At the hybrid DFT (HSE06) level, Ga$_{3}$P$_{2}$As (No. 12) shows a theoretical minimum direct energy gap of 1.670 eV.
According to DFT-PBEsol, KC$_{2}$N$_{2}$I (No. 12) has a volume of 25.0 Å^3/atom.
At the r²SCAN+D3(BJ) level, ZnAlAsO (No. 29) shows a min. optical phonon freq. at Γ (imag. as negative) of 79.95 cm^-1.
At the hybrid DFT (HSE06) level, LaInF$_{6}$ (No. 225) shows a theoretical E$_{gap}$ of 8.13 eV.